Calculations on KNi₃P₃O₁₁ (P2₁/c) with r²SCAN+U (remark: the magnetic order is undecided) yield a maximum atomic magnetic moment μ_max of 1.75 μB, a net magnetization of 0.00 T and an E(lowest non-FM order) − E(FM) of -1 meV per magnetic atom.
With r²SCAN, we obtain for Mg₂BiO₄ (Fd3̄m) a maximum atomic magnetic moment μ_max of 0.16 μB, a net magnetization of 0.00 T and an E(lowest non-FM order) − E(FM) of -7 meV per magnetic atom.